Formula, Symmetry, System, Method, Remark, Result
4H-SiC, P63mc, "interstitial Ru, 4H polytype, charge +1, spin 1/2, about Cs symmetry, nucleus: C with 4 Si at 1.86 to 1.98 Å and 1 Ru at 2.35 Å, 2.35 Å from the atom with the most spin", PBEsol on HSE06 geometries, "rough, as it's sensitive to the k-mesh", A_iso(¹³C) 9.62 MHz; anisotropic ¹³C HFC A_aniso (A∥ = A_iso + 2A_aniso) 4.98 MHz
cubic diamond (carbon), -, "substitutional tin dopant paired with a substitutional boron dopant (SnC–BC), charge 0, spin 1/2, about C3v symmetry, nucleus: C with 4 C at 1.51 to 1.56 Å, 4.37 Å from the atom with the most spin, mean of 3 alike", HSE06, -, A_iso(¹³C) 3.98 MHz; anisotropic ¹³C HFC A_aniso (A∥ = A_iso + 2A_aniso) 1.56 MHz; atomic spin population (Voronoi partitioning) 0.011 electrons; atomic s spin population ρ_s (PAW sphere) 0.001 electrons; p-orbital spin population in the atom's PAW sphere 0.006 electrons